Compound; Symmetry; Theory; Remark; Harmonic average of the effective mass of holes over crystal directions [m0]
Cs12O2Br5Cl3; R32, #155; DFT (PBEsol); doubtful; 5.936